According to r²SCAN, scandium cobalt silicide (ScCoSi3) (space group Cmmm, orthorhombic) has an interband ε2 (0.5 eV) of 50, an interband ε2 (0.75 eV) of 25, an interband ε2 (1 eV) of 15, an interband ε2 (1.25 eV) of 13, an interband ε2 (1.5 eV) of 11 and an interband ε2 (2 eV) of 14. At the r²SCAN+U level, iron ruthenium oxide (FeRu2O6) (space group P42/mnm, tetragonal) shows an interband ε2 (0.5 eV) of 14, an interband ε2 (0.75 eV) of 6.2, an interband ε2 (1 eV) of 5.6, an interband ε2 (1.25 eV) of 9.6, an interband ε2 (1.5 eV) of 11 and an interband ε2 (2 eV) of 9.4. According to r²SCAN, Zr2Ag4Zn3 intermetallic (space group Fmmm, orthorhombic) has an interband ε2 (3 eV) of 11 and an interband ε2 (5 eV) of 9.3. According to r²SCAN, Sc3O2Se2 (space group C2/m, monoclinic) has an interband ε2 (3 eV) of 0.93 and an interband ε2 (5 eV) of 7.5. At the r²SCAN level, NbV2W3 intermetallic (space group C2/m, monoclinic) shows an interband ε2 (3 eV) of 21 and an interband ε2 (5 eV) of 19. At the r²SCAN level, lanthanum nickel ruthenium germanide (La2Ni3RuGe4) (space group P-4m2, tetragonal) shows an interband ε2 (0.5 eV) of 56, an interband ε2 (0.75 eV) of 47, an interband ε2 (1 eV) of 35, an interband ε2 (1.25 eV) of 25, an interband ε2 (1.5 eV) of 22 and an interband ε2 (2 eV) of 19. At the r²SCAN level, Y2Zn7Al intermetallic (space group P-4m2, tetragonal) shows an interband ε2 (0.5 eV) of 54, an interband ε2 (0.75 eV) of 41, an interband ε2 (1 eV) of 27, an interband ε2 (1.25 eV) of 23, an interband ε2 (1.5 eV) of 12 and an interband ε2 (2 eV) of 11. According to r²SCAN+rVV10, nickel germanide (NiGe4) (space group P4/mmm, tetragonal) has an interband ε2 (0.5 eV) of 41, an interband ε2 (0.75 eV) of 49, an interband ε2 (1 eV) of 47, an interband ε2 (1.25 eV) of 37, an interband ε2 (1.5 eV) of 39 and an interband ε2 (2 eV) of 28.